DFT results

a (100)-oriented orthorhombic SrCuO$_{2}$ surface (3.6 Å film) was studied in DFT (r2SCAN), where its mean distance to the nearest neighbour equals 1.981 Å, its distance between the film's outermost nuclei equals 2.352 Å and its shortest distance between two atoms equals 1.868 Å. The (010) surface of La5PAs4 [Immm] (9.1 Å film) was studied in DFT (r2SCAN), where its mean distance to the nearest neighbour equals 3.028 Å, its distance between the film's outermost nuclei equals 6.148 Å and its shortest distance between two atoms equals 2.969 Å. Within DFT (r2SCAN), the (001) surface of Ag2SbF8 [C2/m] (8.8 Å film) is found to have a mean distance to the nearest neighbour of 1.970 Å, a distance between the film's outermost nuclei of 7.109 Å and a shortest distance between two atoms of 1.892 Å. Within DFT (r2SCAN), a (100)-oriented Y$_{2}$PdGe$_{2}$ surface [P4/mbm] (10.1 Å film) is found to have a mean distance to the nearest neighbour of 2.757 Å, a distance between the film's outermost nuclei of 9.161 Å and a shortest distance between two atoms of 2.608 Å. Within DFT (r2SCAN), the (10-10) surface of Ta4W2Mo3 [P-3m1] (7.8 Å film) is found to have a mean distance to the nearest neighbour of 2.626 Å, a distance between the film's outermost nuclei of 6.278 Å and a shortest distance between two atoms of 2.480 Å. Within DFT (r2SCAN), a (11$\bar{2}$0)-oriented SrGa$_{2}$Si$_{2}$ surface [P$\bar{3}$m1] (6.3 Å film) is found to have a mean distance to the nearest neighbour of 2.593 Å, a distance between the film's outermost nuclei of 4.513 Å and a shortest distance between two atoms of 2.420 Å. Within hybrid DFT (HSE06), a (001)-oriented RbNaMgO$_{2}$ surface [C2/c] (4.6 Å film) is found to have a mean distance to the nearest neighbour of 2.093 Å, a distance between the film's outermost nuclei of 4.389 Å and a shortest distance between two atoms of 1.840 Å. Within DFT (r2SCAN), a (11$\bar{2}$0)-oriented ordered ScTe$_{0.5}$Se$_{0.5}$ surface [P6$_{3}$/mmc] (7.8 Å film) is found to have a mean distance to the nearest neighbour of 2.691 Å, a distance between the film's outermost nuclei of 6.537 Å and a shortest distance between two atoms of 2.591 Å. Within DFT (r2SCAN), a (100)-oriented B$_{2}$NP surface [P$\bar{4}$m2] (7.2 Å film) is found to have a mean distance to the nearest neighbour of 1.689 Å, a distance between the film's outermost nuclei of 6.487 Å and a shortest distance between two atoms of 1.514 Å. Within DFT (PBEsol), a (010) thin film of Fe$_{2}$Zr$_{3}$Si$_{4}$ (about 8 Å thick (on the ordered crystal's own axes), with Mn for the outermost Fe) is found to have a mean distance to the nearest neighbour of 2.426 Å, a height between the outermost atoms of 6.235 Å and a distance from a replaced site to the nearest atom of the rest of the film of 2.349 Å. a (101)-oriented CoAuSn$_{4}$ surface [P4/mmm] (7.4 Å film) was studied in DFT (r2SCAN), where its mean distance to the nearest neighbour equals 2.688 Å, its distance between the film's outermost nuclei equals 5.605 Å and its shortest distance between two atoms equals 2.605 Å. Within DFT (r2SCAN), a (11$\bar{2}$0)-oriented Pt$_{2}$NiAg surface [R$\bar{3}$m] (8.2 Å film) is found to have a mean distance to the nearest neighbour of 2.598 Å, a distance between the film's outermost nuclei of 7.226 Å and a shortest distance between two atoms of 2.511 Å. Within hybrid DFT (HSE06), a (010)-oriented Ba$_{5}$SnS$_{6}$ surface [C2/m] (6.6 Å film) is found to have a mean distance to the nearest neighbour of 3.038 Å, a distance between the film's outermost nuclei of 4.206 Å and a shortest distance between two atoms of 2.984 Å. a (110)-oriented Rb$_{2}$Cd$_{2}$SSe$_{2}$ surface [C2/m] (12.2 Å film) was studied in hybrid DFT (HSE06), where its mean distance to the nearest neighbour equals 2.740 Å, its distance between the film's outermost nuclei equals 11.59 Å and its shortest distance between two atoms equals 2.418 Å. Within hybrid DFT (HSE06), a (110)-oriented ordered MgS$_{0.5}$Se$_{0.5}$ surface [I$\bar{4}$2d] (6.1 Å film) is found to have a mean distance to the nearest neighbour of 2.416 Å, a distance between the film's outermost nuclei of 4.494 Å and a shortest distance between two atoms of 2.358 Å. Within DFT (r2SCAN), the (10-11) surface of Ni2CuGe4 [R-3m] (9.8 Å film) is found to have a mean distance to the nearest neighbour of 2.377 Å, a distance between the film's outermost nuclei of 8.357 Å and a shortest distance between two atoms of 2.347 Å.